Computed values

Calculations on a surface Hf atom (bonded to 5 O, and to As of the adsorbate; 0.9 Å below the adsorbate-free surface's top heavy atom) beside intact adsorbed AsH3 on bare monoclinic HfO2(001) (coverage 0.95 per nm²) with r2SCAN on r2SCAN+rVV10 geometries (remark: the surface is metastable, as it has a lower form) yield a Bader charge on Hf in the ground state of 2.55 e and a Q_Bader of Hf (final state, incl. core-hole charge) of 2.65 e.